DFT results

We ran r2SCAN+rVV10 on rhombohedral Ca₄Sn₃Te₇ (R-3m) and found that its volumetric mass density is 5.18 g/cm^3, its formation energy ΔE_cp relative to the most competing phases is 45 meV/atom and its cohesive energy of the solid is 3.81 eV atom⁻¹.
We ran DFT-r2SCAN on trigonal YTh₂CN₂ (P-3m1) and found that its bulk modulus B_0 is 165 GPa.
We ran r2SCAN+rVV10 on tetragonal Ca₆Sn₁₃Te₂₀ (P4/mmm) and found that its formation energy per atom is -0.7 eV atom⁻¹.
We ran band alignment (HSE06, as a correction to r2SCAN) on the (100) facet of cubic Sr₂HfSiO₆ (Fm-3m) (remark: from the mean of two faces 2.3 eV apart; about 0.9 eV more on a face of like energy) and found that its valence-band discontinuity ΔE_v seen by holes from GaN (HSE06 hybrid functional) is -0.74 eV and its lower of the electron and hole barriers from GaN (HSE06, most stable facet) is -0.74 eV.
We ran DFT-PBEsol on cubic CoBe₄Si (F-43m) and found that its volumetric mass density is 4.08 g/cm^3, its formation energy ΔE_cp relative to the most competing phases is 12 meV/atom and its density of states at the Fermi level is 0.29 per eV per atom.
We ran r2SCAN+rVV10 on monoclinic Sc₂S₃ (P2₁/m) and found that its computed minimum direct band gap is 1.56 eV. Experiment gives Sc2S3 (Fddd) a band gap of 2.8 eV.
When orthorhombic Ni₃Ga₂Al (P2₁2₁2₁) is calculated with DFT-r2SCAN, the volumetric mass density is 7.82 g/cm^3, the formation energy ΔE_cp relative to the most competing phases is 16 meV/atom, the cohesive energy of the solid is 4.35 eV atom⁻¹ and the density of states at the Fermi level is 0.32 per eV per atom.
We ran DFT-r2SCAN on triclinic NiHf₁₁O₂₄ (P-1) and found that its formation energy per atom is -3.5 eV atom⁻¹.